Simulation summary

Pt3U [Pm-3m], H interstitial defect (H_{i}) / r²SCAN / single-atom hydrogen binding energy in the host: -0.74 eV / volume change on inserting one H atom: 5.6 Å3 / total magnetic moment of the cell with one extra H atom relative to the pristine cell: 0.58 μ_B